First-principles data

r²SCAN+rVV10 gives an O dangling bond (backed by three Hf) near the interface of amorphous HfO2 on monolayer MoS2 (1.4 Å into the amorphous HfO2 from interface 2, total charge +1, reaction: O-H + H on an anion → bare O + H2) (remark: one path at one site in one model; not checked against measurements) an energy of the initial state relative to the neutral dangling bond alone, H2 in the gas and a hole at the valence edge of monolayer MoS2 of -4.76 eV.